DFT results

Within DFT-r2SCAN, ZnIrZr₄ (I422) is found to have a resistivity times mean free path along worst axis of 26.0 ×10⁻¹⁶ Ω m². Within DFT-r2SCAN, Zn₄Cu₁₅Pt (P4/mmm) is found to have a resistivity times mean free path along worst axis of 11.3 ×10⁻¹⁶ Ω m². SrScCu10 (Pmmm) was studied in DFT-r2SCAN, where its resistivity times mean free path along worst axis equals 17.6 ×10⁻¹⁶ Ω m². AlCo₃U₂ (P6₃/mmc) was studied in DFT-r2SCAN, where its resistivity times mean free path along worst axis equals 32.0 ×10⁻¹⁶ Ω m².